Simulation summary

crystal & case & method & remark & phonon frequency (below which 50% of the heat is carried) [THz] & phonon mean free path (below which 50% of the heat is carried) [nm] \\
\hline
4H-SiC & Mg_{Si} center, 4H structure, k site of the Si sublattice, defect charge -2, 1e20 defects per cm³, BTE-RTA at 300 K, phonon-carrier scattering excluded & r²SCAN + T-matrix and Boltzmann transport & this method missed its lab check on dopants that give free carriers; the defect's scattering is probably a little low & 3.9 & 1000 \\